DFT results

When ZrMo2 (P63/mmc) is calculated with r2SCAN, the absorption of a small sphere in water (400 to 700 nm) is 9.9 μm²/μm³ and the absorption of a small sphere in water (700 to 1350 nm) is 3.0 μm²/μm³.